DFT results

ordered Ba$_{0.5}$Sr$_{0.5}$CuAs$_2$ (Amm2) by r2SCAN => calculated VBM–CBM gap 0.00 eV
Bi(TeO$_3$)I (P2$_1$/c) by r2SCAN+rVV10 => calculated VBM–CBM gap 2.71 eV
CrCu$_4$Sn (F$\bar{4}$3m) by r2SCAN => calculated VBM–CBM gap 0.00 eV
Ta$_3$Fe$_2$ (P4/mmm) by r2SCAN => calculated VBM–CBM gap 0.00 eV
EuCu$_3$Mn$_4$O$_{12}$ (Im$\bar{3}$) by HSE06 => calculated VBM–CBM gap 0.00 eV
CoMnS$_2$ (P$\bar{4}$m2) by HSE06 => calculated VBM–CBM gap 1.29 eV
HfNiP (P$\bar{6}$m2) by r2SCAN => calculated VBM–CBM gap 0.00 eV
ZrAs$_8$O$_{18}$ (C2/c) by HSE06 => calculated VBM–CBM gap 4.92 eV
V7Au (Pm-3) by r2SCAN => calculated VBM–CBM gap 0.00 eV
ScCoRu (Imma) by HSE06 => calculated VBM–CBM gap 0.00 eV
Mg$_2$GeO$_4$ (Fddd) by HSE06 => calculated VBM–CBM gap 4.99 eV; vs observed: Mg2GeO4 (spinel, Fd-3m): optical gap 5.1 eV (film, spectroscopic ellipsometry)
C10H16Cl2N4O3 (P-1) by HSE06 => calculated VBM–CBM gap 3.48 eV
NaCu$_2$ZrCl$_8$ (P$\bar{1}$) by r2SCAN+U+rVV10 => calculated VBM–CBM gap 0.35 eV
ZrAuZn$_2$ (Cmcm) by r2SCAN => calculated VBM–CBM gap 0.00 eV
CaNpO$_2$Br (P2$_1$/m) by HSE06 => calculated VBM–CBM gap 1.68 eV
NbTeBr$_3$ (P2/c) by r2SCAN+rVV10 => calculated VBM–CBM gap 0.86 eV
LaTeO$_4$F (C2/m) by HSE06 => calculated VBM–CBM gap 5.05 eV
Tl$_2$Pb$_2$TeO$_6$ (C2/m) by r2SCAN => calculated VBM–CBM gap 2.07 eV
Ba2LaRuO6 (C2/m) by HSE06 => calculated VBM–CBM gap 2.42 eV
ZnInF$_6$ (R$\bar{3}$) by HSE06 => calculated VBM–CBM gap 0.82 eV
ZrPtCuAl (F$\bar{4}$3m) by HSE06 => calculated VBM–CBM gap 0.00 eV
Rb2NaNbS4 (P-1) by HSE06 => calculated VBM–CBM gap 3.12 eV
YCuMg$_{14}$O$_{16}$ (P4/mmm) by HSE06 => calculated VBM–CBM gap 2.19 eV
Ca$_6$Si$_2$ON (Fm$\bar{3}$m) by r2SCAN => calculated VBM–CBM gap 0.00 eV
Na$_2$CaZnAs$_2$ (Pmc2$_1$) by HSE06 => calculated VBM–CBM gap 0.96 eV
AcHgH$_2$F$_8$ (P$\bar{1}$) by HSE06 => calculated VBM–CBM gap 2.06 eV
C$_8$H$_{10}$O$_8$P$_2$U (P2$_1$/c) by HSE06 => calculated VBM–CBM gap 3.04 eV
Cs$_2$OsCl$_4$F$_2$ (I4/mmm) by HSE06 => calculated VBM–CBM gap 2.10 eV
SiAsTe3 (R-3) by GW (G0W0 from r2SCAN) => calculated VBM–CBM gap 1.05 eV
MgZr(BO3)2 (R-3) by HSE06 => calculated VBM–CBM gap 6.07 eV
InGeMoO$_6$ (P4$_2$nm) by HSE06 => calculated VBM–CBM gap 2.35 eV
ordered AgSe$_{0.5}$S$_{0.5}$ (Cm) by r2SCAN => calculated VBM–CBM gap 0.00 eV